At the DD-PBE0 on HSE06 geometries level, the V_Ga–Hᵢ pair in cubic GaP (charge -1, spin 1/2, about Cs symmetry, nucleus: P with 3 Ga at 2.32 to 2.34 Å, 3.67 Å from the atom with the most spin, mean of 2 alike) (remark: the isotropic part lacks core polarization) shows an isotropic component of the phosphorus-31 hyperfine tensor of 102 MHz and an anisotropic part of the ³¹P hyperfine tensor, (A∥ − a_iso)/2 of 19.4 MHz. According to r2SCAN, Pd hopping between interstitial positions in sinoite (N₂OSi₂) (path: the lowest for long-range travel along one line, charge 0) (remark: not checked against measurements) has a lowest principal value of the elastic dipole difference, saddle point minus orientation-averaged ground state (positive = expansive) of 0.2 eV, a second-largest eigenvalue of the migration dipole tensor P_sad − ⟨Pgs⟩, ground state averaged over its orientations, positive sign for dilation of 3.8 eV and a max. principal value of the migration dipole tensor, transition state minus orientational average of the ground state (> 0 for expansion) of 6.5 eV.